Simulation summary

Calculations on a Ga atom (bonded to 4 O at 1.82 to 1.91 Å) in amorphous oxide of Ga and Zn in the atomic ratio 2:1 (pristine, quenched model 2) with LAK on r²SCAN geometries (remark: such values missed their lab check; a learned potential made the glass) yield a ⁷¹Ga QCC (C_Q) of 22.4 MHz.
Calculations on a Ga atom (bonded to 5 O; 3.71 Å from the defect) at interstitial H (charge -1; as a hydroxyl; nearest metals Ga at 2.4 Å, Ga at 2.5 Å, Zn at 2.5 Å, Ga at 2.7 Å and Ga at 2.9 Å) in amorphous Ga-Zn oxide (Ga:Zn = 1:1) with r2SCAN meta-GGA (remark: such values missed their lab check; a learned potential made the glass; metals trap two of the electrons, and in HSE06 such forms are almost never as stable as charge +1; includes a lasting rearrangement of the glass) yield a ⁷¹Ga QCC (C_Q) of 15.3 MHz and an asymmetry parameter η of the electric field gradient tensor of 0.64.
Calculations on a Ga atom (bonded to 4 O; 2.98 Å from the defect) at an O vacancy (charge +2; the missing O was bonded to 1 In, 1 Ga and 1 Zn; nearest metals Zn at 2.1 Å, In at 2.5 Å, Ga at 3.0 Å, Ga at 3.1 Å and Ga at 3.5 Å) in amorphous InGaZnO4 (cooled at 270 K/ps) with HSE06 on r²SCAN geometries (remark: such values missed their lab check; a learned potential made the glass) yield a ⁷¹Ga QCC (C_Q) of 15.8 MHz.
With HSE06 on r²SCAN geometries, we obtain for a Ga atom (bonded to 4 O; 2.77 Å from the defect) at an O vacancy holding two H (charge +2; as one H on metal and a hydroxyl; the missing O was bonded to 3 In; nearest metals In at 2.0 Å, In at 2.2 Å, In at 2.2 Å, Ga at 3.0 Å and Zn at 3.1 Å) in amorphous In-Ga-Zn-O (In:Ga:Zn = 4:2:3) (remark: such values missed their lab check; a learned potential made the glass) a ⁷¹Ga QCC (C_Q) of 13.2 MHz.
Calculations on a Ga atom (bonded to 5 O; 3.00 Å from the defect) at interstitial H (charge -1; as H on metal; nearest metals Ga at 1.5 Å, Ga at 2.3 Å, Ga at 3.0 Å, Ga at 3.4 Å and Ga at 3.5 Å) in amorphous Ga2O3 with LAK on r²SCAN geometries (remark: such values missed their lab check; a learned potential made the glass; usually not the lowest form at this charge; includes a lasting rearrangement of the glass) yield a ⁷¹Ga QCC (C_Q) of 5.8 MHz.
With HSE06 on r²SCAN geometries, we obtain for a Ga atom (bonded to 5 O; to 4 O without the defect; 2.54 Å from the defect) at interstitial H (charge -1; as a hydroxyl; nearest metals Ga at 2.5 Å, In at 2.6 Å, Ga at 2.8 Å, In at 3.2 Å and In at 3.3 Å) in amorphous oxide of In and Ga in the atomic ratio 1:1 (remark: such values missed their lab check; a learned potential made the glass; metals trap two of the electrons, and in HSE06 such forms are almost never as stable as charge +1) a ⁷¹Ga QCC (C_Q) of -22.9 MHz.
With HSE06 on r²SCAN geometries, we obtain for a Ga atom (bonded to 4 O; 3.20 Å from the defect) at interstitial H (charge -1; as a hydroxyl; nearest metals Ga at 2.3 Å, Zn at 2.4 Å, Zn at 2.7 Å, Zn at 2.8 Å and In at 3.0 Å) in amorphous In-Ga-Zn-O (In:Ga:Zn = 1:3:6) (remark: such values missed their lab check; a learned potential made the glass; metals trap two of the electrons, and in HSE06 such forms are almost never as stable as charge +1) a ⁷¹Ga QCC (C_Q) of 22.6 MHz.
Calculations on a Ga atom (with a share of the trapped electrons; neighbours O at 1.91, 1.92 and 1.95 Å; nearest metal Zn at 2.37 Å; 2.94 Å from the defect) at interstitial H (charge -1; as a hydroxyl; nearest metals Ga at 2.3 Å, Zn at 2.5 Å, Ga at 2.8 Å, Zn at 2.8 Å and Ga at 2.9 Å) in amorphous In-Ga-Zn-O (In:Ga:Zn = 1:3:2) with r2SCAN meta-GGA (remark: such values missed their lab check; a learned potential made the glass; metals trap two of the electrons, and in HSE06 such forms are almost never as stable as charge +1) yield a ⁷¹Ga QCC (C_Q) of -26.2 MHz and an asymmetry parameter η of the electric field gradient tensor of 0.03.
Calculations on a Ga atom (with a share of the trapped electrons; neighbours O at 1.89, 1.91 and 1.94 Å; nearest metal Zn at 2.70 Å; 1.74 Å from the defect) at an O vacancy (charge 0; the missing O was bonded to 2 In, 1 Ga and 1 Zn; nearest metals Zn at 1.7 Å, Ga at 1.7 Å, In at 2.6 Å, In at 3.0 Å and In at 3.7 Å) in amorphous In-Ga-Zn-O (In:Ga:Zn = 3:2:1) with r2SCAN meta-GGA (remark: such values missed their lab check; a learned potential made the glass) yield a ⁷¹Ga QCC (C_Q) of 19.2 MHz and an asymmetry parameter η of the electric field gradient tensor of 0.40.
With HSE06 on r²SCAN geometries, we obtain for a Ga atom (with a share of the trapped electrons; neighbours O at 1.89, 1.91 and 2.00 Å; nearest metal In at 2.76 Å; 1.65 Å from the defect) at an O vacancy (charge 0; the missing O was bonded to 1 In, 2 Ga and 1 Zn; nearest metals Ga at 1.6 Å, In at 1.7 Å, Ga at 2.5 Å, Zn at 2.6 Å and In at 3.8 Å) in amorphous In-Ga-Zn-O (In:Ga:Zn = 1:2:1) (remark: such values missed their lab check; a learned potential made the glass; the sign means little, as η is near 1) a ⁷¹Ga QCC (C_Q) of -21.6 MHz and an asymmetry parameter η of the electric field gradient tensor of 0.98.
With HSE06 on r²SCAN geometries, we obtain for a Ga atom (bonded to 5 O at 1.84 to 2.24 Å) in amorphous In-Ga-Zn-O (In:Ga:Zn = 2:2:1) (pristine, quenched model 6) (remark: such values missed their lab check; a learned potential made the glass) a ⁷¹Ga QCC (C_Q) of 17.0 MHz.
Calculations on a Ga atom (neighbours O at 1.82, 1.83, 1.84 and 1.85 Å; nearest metal Ga at 2.99 Å; 3.81 Å from the defect) at interstitial H (charge +1; as a hydroxyl; nearest metals Zn at 2.3 Å, Zn at 2.6 Å, Zn at 2.6 Å, In at 2.7 Å and In at 2.8 Å) in amorphous In-Ga-Zn-O (In:Ga:Zn = 1:1:2) with LAK on r²SCAN geometries (remark: such values missed their lab check; a learned potential made the glass) yield a ⁷¹Ga QCC (C_Q) of 7.0 MHz and an asymmetry parameter η of the electric field gradient tensor of 0.72.
With HSE06 on r²SCAN geometries, we obtain for a Ga atom (bonded to 4 O; 3.32 Å from the defect) at interstitial H (charge -1; as H on metal; nearest metals Zn at 1.6 Å, Zn at 1.8 Å, Zn at 2.6 Å, Ga at 2.9 Å and Zn at 3.2 Å) in amorphous oxide of Ga and Zn in the atomic ratio 1:5 (remark: such values missed their lab check; a learned potential made the glass; usually not the lowest form at this charge) a ⁷¹Ga QCC (C_Q) of -13.4 MHz.
With HSE06 on r²SCAN geometries, we obtain for a Ga atom (bonded to 4 O; 3.49 Å from the defect) at interstitial H (charge -1; as a hydroxyl; nearest metals Ga at 2.4 Å, Ga at 2.6 Å, Ga at 2.6 Å, Ga at 2.8 Å and Zn at 2.8 Å) in amorphous oxide of Ga and Zn in the atomic ratio 5:1 (remark: such values missed their lab check; a learned potential made the glass; it may ionize in a larger cell; metals trap two of the electrons, and in HSE06 such forms are almost never as stable as charge +1; includes a lasting rearrangement of the glass) a ⁷¹Ga QCC (C_Q) of -10.1 MHz.
With r2SCAN meta-GGA, we obtain for a Ga atom (bonded to 5 O; to 6 O without the defect; 3.05 Å from the defect) at interstitial H (charge -1; as a hydroxyl; nearest metals In at 2.6 Å, In at 2.7 Å, Ga at 2.9 Å, Ga at 3.0 Å and Ga at 3.2 Å) in amorphous oxide of In and Ga in the atomic ratio 1:2 (remark: such values missed their lab check; a learned potential made the glass; metals trap two of the electrons, and in HSE06 such forms are almost never as stable as charge +1; includes a lasting rearrangement of the glass) a ⁷¹Ga QCC (C_Q) of 30.9 MHz and an asymmetry parameter η of the electric field gradient tensor of 0.24.
Calculations on a Ga atom (bonded to 4 O; 3.53 Å from the defect) at interstitial H (charge -1; as H on metal; nearest metals In at 1.8 Å, In at 2.0 Å, Ga at 3.3 Å, Ga at 3.4 Å and Ga at 3.5 Å) in amorphous oxide of In and Ga in the atomic ratio 3:1 with r2SCAN meta-GGA (remark: such values missed their lab check; a learned potential made the glass; usually not the lowest form at this charge; includes a lasting rearrangement of the glass) yield a ⁷¹Ga QCC (C_Q) of 18.8 MHz and an asymmetry parameter η of the electric field gradient tensor of 0.47.
With r2SCAN meta-GGA, we obtain for a Ga atom (bonded to 5 O at 1.88 to 2.18 Å) in amorphous oxide of In and Ga in the atomic ratio 1:5 (pristine, quenched model 2) (remark: such values missed their lab check; a learned potential made the glass) a ⁷¹Ga QCC (C_Q) of -8.1 MHz and an asymmetry parameter η of the electric field gradient tensor of 0.47.
Calculations on a Ga atom (bonded to 4 O at 1.81 to 1.88 Å) (the lower in coupling of 2 such) in amorphous oxide of Ga and Zn in the atomic ratio 1:2 (pristine, quenched model 1) with r²SCAN with semicore states (remark: such values missed their lab check; a learned potential made the glass) yield a ⁷¹Ga QCC (C_Q) of 12.1 MHz.
Calculations on a Ga atom (bonded to 5 O at 1.87 to 2.19 Å) in amorphous In-Ga-Zn-O (In:Ga:Zn = 2:1:3) (pristine, quenched model 2) with r²SCAN with semicore states (remark: such values missed their lab check; a learned potential made the glass; the sign means little, as η is near 1) yield a ⁷¹Ga QCC (C_Q) of -18.4 MHz.
Calculations on a Ga atom (bonded to 4 O; 3.25 Å from the defect) at interstitial H (charge -1; as a hydroxyl; nearest metals Zn at 2.3 Å, Zn at 2.5 Å, In at 2.5 Å, In at 2.8 Å and Ga at 3.0 Å) in amorphous In-Ga-Zn-O (In:Ga:Zn = 3:1:1) with r2SCAN meta-GGA (remark: such values missed their lab check; a learned potential made the glass; metals trap two of the electrons, and in HSE06 such forms are almost never as stable as charge +1; includes a lasting rearrangement of the glass) yield a ⁷¹Ga QCC (C_Q) of 17.6 MHz and an asymmetry parameter η of the electric field gradient tensor of 0.68.